formula; symmetry; system; method; result
GeSn₃; Pmn2₁; temperature: 300, bands: hse06, doping: 18; Boltzmann transport at a constant relaxation time (r2SCAN's bands fitted to HSE06's, with spin-orbit coupling); "thermopower at 300 K for electron doping of 10¹⁸ cm⁻³ within the constant scattering time approximation -155 uV/K; electron conductivity effective mass at n = 10¹⁸ cm⁻³ and 300 K 0.11 mₑ; complexity factor Nv*K* at 300 K for electron doping of 10¹⁸ cm⁻³ 9.4; power factor S²σ at optimal electron doping at 300 K for a relaxation time of 10 fs 14.1 μW/(cm K²); n-type PF_max (best axis, 300 K, τ = 10 fs) 14.4 μW/(cm K²); n-type power factor anisotropy at 300 K (best-axis peak over worst-axis value at the same doping) 1.0"
cubic antiperovskite Ca3GeO; Pm-3m; temperature: 300, doping: 18; a constant relaxation time in r2SCAN with spin-orbit coupling; "thermopower at 300 K for electron doping of 10¹⁸ cm⁻³ within the constant scattering time approximation -316 uV/K; Seebeck coefficient at 300 K and a hole concentration of 10¹⁸ cm⁻³ in the constant relaxation time approximation 282 uV/K"